Computed values

Sr2TiAlO6 in Fm-3m / WC / average DOS within approximately ±0.2 eV of the Fermi level: 0.445 states/eV per atom
NbRuCu2 in P4/mmm, lattice parameters set to NbRuIr2 values / SCAN / average DOS within approximately ±0.2 eV of the Fermi level: 0.626 states/eV per atom / average Fermi velocity: 3.713 10⁵ m/s